Simulation summary

formula, space group, functional, remark, magnetic moment per atom [μB per atom]
CuIn2Se3Br, P1, r²SCAN+rVV10, -, 0.0
orthorhombic Li₂BaPt, "Pmmn, orthorhombic", DFT (r2SCAN), -, 0.0
monoclinic KNa₅H₄F₂, "C2/m, monoclinic", r²SCAN+rVV10, -, 0.0
orthorhombic CdTlSb, "Pnma, orthorhombic", r²SCAN+rVV10, -, 0.0
monoclinic CsNb₂O₅(OH), "Cc, monoclinic", DFT (r2SCAN), -, 0.0
trigonal TiNbB₂F₂, "P3m1, trigonal", r²SCAN+rVV10, -, 0.0
orthorhombic iron(II) oxide, "Immm, orthorhombic", r²SCAN+U, the magnetic order is undecided, 0.0
tetragonal NaCu₃S, "P4/nmm, tetragonal", r²SCAN+rVV10, -, 0.0
ZrCuGa, P-6m2, DFT (r2SCAN), -, 0.0
triclinic KP₈, "P1, triclinic", r²SCAN+rVV10, -, 0.0
cubic Ca₃Zn₃W₂O₁₂, "Ia-3d, cubic", DFT (r2SCAN), -, 0.0
orthorhombic CsCuZrTe₃, "Cmcm, orthorhombic", r²SCAN+rVV10, -, 0.0
cubic CaPdH, "P2₁3, cubic", DFT (r2SCAN), -, 0.0
LuZrO3F, P21, DFT (r2SCAN), -, 0.0
tetragonal Ca₂ZnMoN₄, "I-4, tetragonal", DFT (r2SCAN), -, 0.0
hexagonal KB₃N₃F, "P-6, hexagonal", DFT (r2SCAN), -, 0.0
trigonal Cu₂ZrS₄, "P-3m1, trigonal", DFT (r2SCAN), -, 0.0
monoclinic VCO₄, "C2/m, monoclinic", r²SCAN+D4, -, 0.0
rhombohedral NaYTe₂, "R-3m, rhombohedral", r²SCAN+rVV10, -, 0.0
trigonal CsLuMo₂O₈, "P-3m1, trigonal", DFT (r2SCAN), -, 0.0
cubic NaPd₂H, "Fd-3m, cubic", DFT-PBEsol, -, 0.0
monoclinic Sc₃Ga₅O₁₂, "Pc, monoclinic", DFT (r2SCAN), -, 0.0
orthorhombic potassium dichloroiodate, "Pnma, orthorhombic", r²SCAN+rVV10, -, 0.0
K3Tl3Pb2, R-3m, r²SCAN+rVV10, -, 0.0